First-principles data

CoPt5, (110) surface slab, approx. thickness: 8 Å, orientation: {100} (parent cubic basis), substitution: Ni for outermost Co by DFT (LDA) → electronic DOS in a window of about ±0.2 eV centered on the Fermi energy 1.559 states/eV per atom, spin polarization P close to the Fermi level -9.81 %, largest local spin magnetic moment μ_spin 1.887 μ_B
monoclinic Au3GaSn(001) surface (P21/m), 8.6 Å slab by r2SCAN+SOC → electronic DOS in a window of about ±0.2 eV centered on the Fermi energy 0.396 states/eV per atom
Co2Pd2Ni (R3m), (11-20) surface, 7.8 Å film by DFT-r2SCAN → electronic DOS in a window of about ±0.2 eV centered on the Fermi energy 0.967 states/eV per atom, spin polarization P close to the Fermi level -66.59 %, largest local spin magnetic moment μ_spin 2.096 μ_B
tetragonal SrMnIrP2 (I-4m2) by DFT-PBEsol → electronic DOS in a window of about ±0.2 eV centered on the Fermi energy 0.535 states/eV per atom, G_Hill 54.91 GPa, VRH Young's modulus 138.0 GPa, stiffness matrix element C11 232.6 GPa, stiffness matrix element C12 87.19 GPa, stiffness matrix element C13 62.07 GPa
hexagonal Ba4PdCuZn2(11-20) surface (P-6m2), 4.5 Å slab by DFT-HSE06 (remark: doubtful) → electronic DOS in a window of about ±0.2 eV centered on the Fermi energy 0.651 states/eV per atom
Nb2In5 (P4/mbm), (100) surface, 10.0 Å film by DFT-r2SCAN → electronic DOS in a window of about ±0.2 eV centered on the Fermi energy 0.795 states/eV per atom
UIr2Si2 (P4/nmm), (100) surface, 4.1 Å film by DFT-PBEsol (remark: not the ground state) → electronic DOS in a window of about ±0.2 eV centered on the Fermi energy 1.379 states/eV per atom, spin polarization P close to the Fermi level 66.65 %, largest local spin magnetic moment μ_spin 1.568 μ_B
monoclinic Hf2TiSe2Te4 (C2/m), 2D sheet, 2-layer-thick film by r2SCAN+D3(BJ) → electronic DOS in a window of about ±0.2 eV centered on the Fermi energy 0.211 states/eV per atom
orthorhombic Ag5Se2S(100) surface (Imm2), 4.4 Å slab by DFT-PBEsol (remark: doubtful) → electronic DOS in a window of about ±0.2 eV centered on the Fermi energy 0.322 states/eV per atom
monoclinic Nb5TiC6(010) surface (C2/m), 4.7 Å slab by DFT-PBEsol → electronic DOS in a window of about ±0.2 eV centered on the Fermi energy 0.678 states/eV per atom
rock salt ScSe(110) surface, 9.5 Å slab by DFT (LDA) → electronic DOS in a window of about ±0.2 eV centered on the Fermi energy 0.789 states/eV per atom
trigonal SrYAu2Zn2(11-20) surface (P-3m1), 4.5 Å slab by HSEsol (remark: doubtful) → electronic DOS in a window of about ±0.2 eV centered on the Fermi energy 0.705 states/eV per atom